DFT results

DFT (LDA) run on trigonal AlGaAs₂ (space group P3m1, trigonal) finished: cell volume per atom = 22 Å³ per atom
DFT-PBE run on orthorhombic CeBaNCl₃ (space group Ima2, orthorhombic), +3.6% biaxial strain in the (001) plane, other dimensions held finished: average nearest-neighbor distance = 2.699 Å, d_min(N–first shell) = 2.099 Å, d_max from N to its first coordination shell = 2.099 Å
DFT-r2SCAN run on TiVO4 (space group Pmn21) (remark: doubtful: it includes the strain energy of another functional's geometry) finished: relative energy E_rel (reference: I-4m2 structure) = -24.23 meV atom⁻¹
DFT-r2SCAN run on famatinite Cu₃SbS₄, -1.5% biaxial strain in the (100) plane finished: unit-cell edge length c = 10.58 Å, ρ_calc = 4.777 g/cc, average nearest-neighbor distance = 2.297 Å, d_min(S–first shell) = 2.276 Å, d_max from S to its first coordination shell = 2.432 Å, lattice strain perpendicular to the (100) planes = 1.910 %; vs experiment: unstrained Cu3SbS4 (famatinite, I-42m): a = 5.38, c = 10.76 Å, density 4.57 g/cm³
revPBE run on CuCr2O4 (space group Imma) finished: calculated energy gap = 0.0 eV
rev-vdW-DF2 run on monoclinic ZrCl₄ (space group P2/c, monoclinic) finished: ΔE_f = -2.0 eV/atom; vs experiment: formation enthalpy -980.5 kJ/mol (single crystal, 298 K)
LAK run on monoclinic Pb₂OF₅ (space group C2/m, monoclinic) finished: CBM effective mass = 0.45 m_0
DFT-PBE run on cubic Ge₃As₄ (space group P-43m, cubic) finished: isotropic Poisson ratio (VRH) = 0.253, longitudinal sound velocity v_l (polycrystalline) = 4.070 km s⁻¹, aggregate shear-wave velocity V_S = 2.342 km s⁻¹, Debye temperature Θ_D from the average sound velocity = 267.8 K